We ran r2SCAN meta-GGA on GeSe₂O₆ in P2₁/c, monoclinic (+0.5% biaxial strain in the (100) plane) (remark: without LO-TO splitting) and found that its highest phonon wavenumber at q = 0 (without LO–TO splitting) is 857 1/cm. We ran DFT (PBEsol) on Cd₂SnSSe₂ in P3m1, trigonal (remark: without LO-TO splitting) and found that its highest phonon wavenumber at q = 0 (without LO–TO splitting) is 206 1/cm. When PdPtCa₂ in P4/mmm, tetragonal is calculated with PET-OMat-S (machine-learned potential) (remark: without LO-TO splitting), the highest phonon wavenumber at q = 0 (without LO–TO splitting) is 270 1/cm. When Al2Se5 in I4/m (+0.5% biaxial strain in the (001) plane) is calculated with PBEsol+D3(BJ)-ATM (remark: without LO-TO splitting), the highest phonon wavenumber at q = 0 (without LO–TO splitting) is 406 1/cm. When AlGa₂NP₂ in P3m1, trigonal (+1% biaxial strain in the (0001) plane) is calculated with DFT (PBEsol) (remark: without LO-TO splitting), the highest phonon wavenumber at q = 0 (without LO–TO splitting) is 673 1/cm. We ran PET-OMat-S (machine-learned potential) on Pd₂Si₃ in P6₃/mmc, hexagonal (remark: without LO-TO splitting) and found that its highest phonon wavenumber at q = 0 (without LO–TO splitting) is 323 1/cm. We ran DFT (PBEsol) on Zn₂Cs in Imma, orthorhombic (remark: without LO-TO splitting) and found that its highest phonon wavenumber at q = 0 (without LO–TO splitting) is 270 1/cm. When S in Cmme, orthorhombic is calculated with rVV10 (remark: doubtful: it relaxed to a cell whose proportions differ from the given one's by over 8%; without LO-TO splitting), the highest phonon wavenumber at q = 0 (without LO–TO splitting) is 699 1/cm. In experiments on S (orthorhombic (rhombic), Fddd), the highest zone-centre phonon is 477 cm⁻¹ (100 K, Raman-active Ag internal mode, Raman scattering). We ran r2SCAN meta-GGA on CsCl2 in I4/mmm (-1.5% uniaxial strain along [100]) (remark: without LO-TO splitting) and found that its highest phonon wavenumber at q = 0 (without LO–TO splitting) is 340 1/cm. When Zn7S3Te4 in Imm2 (+1.5% shear strain between [001] and [100]) is calculated with PET-OMat-S (machine-learned potential) (remark: without LO-TO splitting), the highest phonon wavenumber at q = 0 (without LO–TO splitting) is 306 1/cm. When Mg₂Cd₂SeS₃ in C2, monoclinic is calculated with PET-MAD-S 1.6 (machine-learned potential) (remark: without LO-TO splitting), the highest phonon wavenumber at q = 0 (without LO–TO splitting) is 350 1/cm. When PbRb₂Sb₂ in Ibam, orthorhombic (on the lattice of Cs2PbSb2) is calculated with r2SCAN meta-GGA (remark: without LO-TO splitting), the highest phonon wavenumber at q = 0 (without LO–TO splitting) is 142 1/cm.